Simulation summary

When Ge4SSe2Te (space group Pm) (+1% biaxial strain in the (001) plane) is calculated with HSE06@PBE, the calculated smallest direct gap is 1.175 eV.

When rhombohedral Na2TaNbO6 (space group R3, rhombohedral) is calculated with PBE, the calculated smallest direct gap is 2.722 eV.